DFT results

DFT (r2SCAN) run on CdCuLaAs2 in P3m1, neutral cadmium-on-copper antisite defect (Cd_Cu), 45-atom supercell, referenced to the pure elements (remark: doubtful) finished: formation energy = 0.06 eV
hybrid DFT (HSE06) run on (101) NiRu4Zr5 surface in P4/mmm, 9.5 Å thick film finished: calculated energy gap = 0.00 eV
hybrid DFT (HSE06) run on ZrTa2 in P63/mmc, (10-10) surface, 14.4 Å film (remark: doubtful: it includes the strain energy of another functional's geometry) finished: specific surface energy = 2.04 J m⁻²
hybrid DFT (HSE06) run on CrMoW, (100) slab, about 9 Å thick, orientation given in the ordered crystal's axes, with vanadium in place of the outermost chromium finished: calculated energy gap = 0.00 eV
N12-SX run on Ca2MgSbBi in Cmc21 finished: calculated direct gap Eg,dir = 0.992 eV, hole eff. mass (directional harmonic avg.) = 0.179 mₑ
DFT (PBEsol) run on TaRu2Ge in I4/mmm finished: Debye characteristic temperature from elastic data = 335.9 K
DFT (r2SCAN) run on Al5GaAs6 in P-4m2 finished: cell parameter a = 4.016 Å, c = 17.00 Å
vdW-DF-C09 run on (10-11) Rh4FeSi2 surface in R-3m, 6.9 Å thick film (remark: doubtful: it includes the strain energy of another functional's geometry) finished: specific surface energy = 2.51 J m⁻²
hybrid DFT (HSE06) run on TlPtAsO6 in P312 finished: atomic volume = 11.6 Å3/atom
r2SCAN+SOC run on Hf3Zr6N in Cmc21, (010) surface, 8.4 Å film finished: E_vac − EF = 3.47 eV
hybrid DFT (HSE06) run on Al7P4As3 in Cm, Si substituting for As (site 1 of 3), 1 in 6 finished: calculated maximum bandgap in the neighbourhood of the Fermi energy = 1.399 eV, calculated E_LUMO − E_HOMO = 0.000 eV
DFT (LDA) run on GaHg2AgS4 in I-42m, substitutional cadmium on the silver site (Cd_Ag), 1/4 substitution (remark: doubtful: it includes the strain energy of another functional's geometry) finished: substitutional energy = -0.19 eV